formula & system & theory & transport effective mass at an electron density of 10¹⁹ cm⁻³ and 600 K [m0] & complexity factor at 600 K under 10¹⁹ cm⁻³ electron doping & (S²σ)_max for electron doping along the highest-PF axis (CRTA, τ = 10 fs, T = 600 K) [μW/(cm K²)] & hole conductivity effective mass at 600 K and a carrier concentration of 10¹⁹ cm⁻³ [m0] & N_v*K* for 10¹⁹ holes/cm³ at T = 600 K & maximum p-type power factor along the best axis at 600 K (τ = 10 fs) [μW/(cm K²)] \\
\hline
TlSe-type thallium indium selenide & temperature: 600, doping: 19 & DFT-r2SCAN & 0.49 & 1.1 & 20.7 & 0.53 & 1.1 & 11.6 \\